Computed values

1. orthorhombic FeAl6 intermetallic (Cmcm), Ni-for-Fe substitution, 1 out of 4: PBEsol density of electronic states g(E) within roughly 0.4 eV on either side of the Fermi level 0.391 states/eV per atom
2. hafnium zirconium tantalum selenide HfZrTa2Se8, neutral Se vacancy (next to 1 Ta and 2 Zr) in a sheet, 36-atom host supercell: HSE12s density of electronic states g(E) within roughly 0.4 eV on either side of the Fermi level 0.201 states/eV per atom
3. TaVRuAl (F-43m): PBEsol (remark: doubtful: the moment doesn't fit the electron count, so bands are partly filled on this k-mesh) density of electronic states g(E) within roughly 0.4 eV on either side of the Fermi level 0.477 states/eV per atom, spin polarization around the Fermi energy -3.05 %, maximum site-projected spin moment 1.974 μB
4. orthorhombic gold indium antimonide Au4In3Sb (Pmm2), Hg-for-Au substitution (next to 2 Au, 3 In and 4 Sb), 1 out of 16: r2SCAN+SOC density of electronic states g(E) within roughly 0.4 eV on either side of the Fermi level 0.321 states/eV per atom
5. hexagonal LaNi2In intermetallic (P63/mmc), Sr-for-La substitution, 1 out of 8: PBEsol density of electronic states g(E) within roughly 0.4 eV on either side of the Fermi level 0.695 states/eV per atom
6. hexagonal magnesium ruthenium oxide MgRuO3 (P6322): LDA+SOC density of electronic states g(E) within roughly 0.4 eV on either side of the Fermi level 0.563 states/eV per atom
7. triclinic zirconium tungsten titanium telluride Zr2WTiTe8 (P-1), Sc-for-Zr substitution, 1 out of 6: HSE06 density of electronic states g(E) within roughly 0.4 eV on either side of the Fermi level 0.386 states/eV per atom
8. cubic ZrNi4Ag intermetallic (F-43m), Cu-for-Ag substitution, 1 out of 4: HSE06 density of electronic states g(E) within roughly 0.4 eV on either side of the Fermi level 0.413 states/eV per atom
9. Si2Te3, neutral Si-on-Te antisite in a sheet, 30-atom cell: HISS density of electronic states g(E) within roughly 0.4 eV on either side of the Fermi level 0.233 states/eV per atom
10. cubic V6RuPd intermetallic (Pm-3): MS-PBEl density of electronic states g(E) within roughly 0.4 eV on either side of the Fermi level 0.896 states/eV per atom
11. tetragonal Mg5RhCu4 intermetallic (P4/mmm): N12 density of electronic states g(E) within roughly 0.4 eV on either side of the Fermi level 0.314 states/eV per atom
12. hexagonal hafnium gold gallium nitride Hf4AuGaN2 (P-6m2), Al-for-Ga substitution, 1 out of 4: v2-sregTM density of electronic states g(E) within roughly 0.4 eV on either side of the Fermi level 0.374 states/eV per atom
13. orthorhombic Nb6Mo5Cu intermetallic (Immm): r2SCAN density of electronic states g(E) within roughly 0.4 eV on either side of the Fermi level 0.693 states/eV per atom
14. trigonal silver manganese selenide AgMnSe2 (P-3m1), neutral Se vacancy, 36-atom host supercell: PBEsol density of electronic states g(E) within roughly 0.4 eV on either side of the Fermi level 0.473 states/eV per atom, spin polarization around the Fermi energy 33.14 %, total spin moment m_s of the cell 35.91 μB, maximum site-projected spin moment 3.898 μB
15. monoclinic yttrium zirconium nitride YZr5N6 (C2/m), neutral Zr vacancy (site 2 of 3), 36-atom host supercell: SG4 density of electronic states g(E) within roughly 0.4 eV on either side of the Fermi level 0.256 states/eV per atom
16. trigonal europium magnesium antimonide EuMg2Sb2 (P-3m1): PBEsol+SOC density of electronic states g(E) within roughly 0.4 eV on either side of the Fermi level 1.122 states/eV per atom, maximum site-projected spin moment 6.563 μB, maximum absolute local orbital moment 0.271 μB
17. Y2Au3AgGa4 (P-4m2), neutral Y interstitial, 30-atom cell: r2SCAN+SOC density of electronic states g(E) within roughly 0.4 eV on either side of the Fermi level 0.356 states/eV per atom
18. tetragonal Mo2SrSi2C (P4/mmm), neutral H interstitial, 24-atom host supercell: r2SCAN+rVV10 density of electronic states g(E) within roughly 0.4 eV on either side of the Fermi level 0.422 states/eV per atom
19. orthorhombic Nb5Ir7 intermetallic (Pmm2), Ag-for-Ir substitution (site 5 of 5), 1 out of 14: HSE06 density of electronic states g(E) within roughly 0.4 eV on either side of the Fermi level 0.629 states/eV per atom
20. double perovskite IrLuBa2O6, neutral Lu-on-Ba antisite, 30-atom host supercell: r2SCAN+rVV10 density of electronic states g(E) within roughly 0.4 eV on either side of the Fermi level 0.298 states/eV per atom, spin polarization around the Fermi energy -83.79 %, total spin moment m_s of the cell 5 μB, maximum site-projected spin moment 0.858 μB
21. Mn4N3 (I4/mmm): PBEsol density of electronic states g(E) within roughly 0.4 eV on either side of the Fermi level 0.634 states/eV per atom, spin polarization around the Fermi energy 17.16 %, maximum site-projected spin moment 2.490 μB
22. tetragonal calcium platinum aluminum germanide Ca2Pt3AlGe4 (P-4m2): HSE06 density of electronic states g(E) within roughly 0.4 eV on either side of the Fermi level 0.332 states/eV per atom
23. tetragonal TaCo2LaBa2O8 (P4/mmm), neutral Ba vacancy, 28-atom host supercell: r2SCAN+rVV10 density of electronic states g(E) within roughly 0.4 eV on either side of the Fermi level 0.264 states/eV per atom, spin polarization around the Fermi energy -61.81 %, total spin moment m_s of the cell 12.24 μB, maximum site-projected spin moment 2.667 μB
24. cubic cobalt silicide Co7Si (Fm-3m), Ge-for-Si substitution, 1 out of 4: r2SCAN density of electronic states g(E) within roughly 0.4 eV on either side of the Fermi level 0.744 states/eV per atom, spin polarization around the Fermi energy -50.11 %, total spin moment m_s of the cell 46.36 μB, maximum site-projected spin moment 1.865 μB